DFT results

[HSE06] an adatom of Ge on free-standing monolayer 2H-MoSe2 (remark: the defect holds the carrier little better than the perfect sheet does; such values missed their lab check): transition level above valence band (0/-1) = 2.20 eV, transition level below conduction band (0/-1) = -0.22 eV, transition level relative to the vacuum level (0/-1) = -3.53 eV